We ran r2SCAN+SOC on Vac_V[0] in NbV2C2 (space group #166) (35-atom cell) and found that its density of states within about 0.4 eV of the Fermi energy is 0.492 states/eV per atom.